crystal; case; method; remark; E_seg vs. substitutional solute in bulk Cu (E_seg < 0: segregation favored) [eV]
Zn at the Σ5 (001) twist grain boundary in fcc Cu; substituting on the most open Cu site, one solute atom per 0.64 nm²; DFT-r2SCAN; this method missed its lab check; -0.12